DFT results

Task: estimate the r2SCAN (VASP) result for substitutional Li on the Ru site at the (111) intrinsic stacking fault in Ru [Fm-3m, No. 225] (remark: this method missed its lab check).
Answer: Δγ per 1% of sites (dilute random solution estimate) 4.1 mJ/m²

Q: What does r2SCAN (VASP) give for In substituting for Al at the (111) coherent twin boundary in Al [Fm-3m, No. 225] (remark: this method missed its lab check)?
A: The Δγ per 1% of sites (dilute random solution estimate) is -1.4 mJ/m².

Task: estimate the r²SCAN result for substitutional Nb on the Cu site at the (111) intrinsic stacking fault in Cu [Fm-3m, No. 225] (remark: this method missed its lab check).
Answer: Δγ per 1% of sites (dilute random solution estimate) 0.4 mJ/m²